DFT results

According to r2SCAN+U, In2CrO3 in P-3, No. 147 (remark: the magnetic order is undecided) has a net spin moment of 0.00 Bohr magnetons per atom.
According to DFT (r2SCAN), SrBeSi in P6_3/mmc, No. 194 has a V/N of 21.6 A^3/atom.
At the r2SCAN+rVV10 level, La2O2Se in I4/mmm shows a formation enthalpy of -3.43 eV atom⁻¹.
According to r2SCAN+rVV10, GeSe3S in P1, No. 1 (non-spin-polarized) has a formation enthalpy of -0.18 eV atom⁻¹.